When the (10-10) surface of BaMgCu2 (P63/mmc) (7.8 Å film) is calculated with r²SCAN, the surface energy γ is 0.92 J/m^2. We ran MACE-MPA-0 (machine-learned potential) on Al substituting for Cu in CuCr2S4 (Fd-3m) (1 in 4) and found that its energy of substitution is -1.95 eV. We ran GGA-PBEsol on substitutional In on the Tl site in YbPdTl (P31m, #157) (1-in-9 replacement) and found that its mean density of states in a window of roughly ±0.4 eV centred on EF is 3.850 states/eV per atom. When substitutional S on the Cl site in dicesium hexachloroplutonate (Cs2PuCl6) (P-3m1, #164) (1-in-18 replacement) is calculated with r²SCAN (remark: doubtful: the cells may be in different spin or electronic states, so their differences needn't come from the stated change), the energy of substitution is 2.09 eV. We ran GGA-PBEsol on substitutional B on the Si site in gittinsite (CaZrSi2O7) (1-in-6 replacement) (remark: doubtful: two programs disagree under PBEsol) and found that its energy of substitution is 4.03 eV. When a (11-20) film of BaPdAgZn (about 9 Å thick) is calculated with GGA-PBEsol, the E_vac − EF is 3.29 eV. When a slab cut parallel to the (110) plane of AuZn2Ga (approximately 7 Å thick, with Hf on the outermost Au sites) is calculated with HSE, the calculated band gap is 0.00 eV. We ran r²SCAN on LaYSb (P4/nmm, #129) and found that its bulk elastic modulus is 60 GPa. When HfTa2Te6 (C2/m) is calculated with optPBE-vdW (remark: without LO-TO splitting), the highest optical phonon frequency at Γ is 196 cm^-1. We ran r²SCAN on substitutional Zr on the Hf site (site 1 of 4) in TiHf4NbC6 (P3m1, #156) (1-in-16 replacement) and found that its energy of substitution is 0.22 eV. We ran PET-OMAD-S (machine-learned potential) on a neutral As-on-Pt antisite in MgPtAs (F-43m, #216) (vs. pure elements, 48 atoms/cell) and found that its formation enthalpy is 1.33 eV. We ran r²SCAN on a neutral Pb-on-Te antisite (next to 6 Pb) in MgPb3Se2Te2 (R3m, #160) (32-atom supercell) and found that its mean outward relaxation of the nearest neighbours around the defect is -0.001 Å and its max. displacement of host atoms is 0.061 Å. We ran r²SCAN on EuIr2 (Fd-3m) and found that its net spin moment is 2.05 μB/atom. We ran HSE on the (11-20) surface of Pb4SnSe4Te (R-3m) (6.5 Å film) and found that its EA is 3.94 eV. When substitutional W on the Ag site in gamma-CuTi-type TiAg (1-in-16 replacement) is calculated with rMS-RPBEl, the mean density of states in a window of roughly ±0.4 eV centred on EF is 0.622 states/eV per atom. When substitutional Cd on the Cu site in a sheet of CuC4N2H4Cl2 (1-in-4 replacement) is calculated with HSEsol, the EA is 3.86 eV.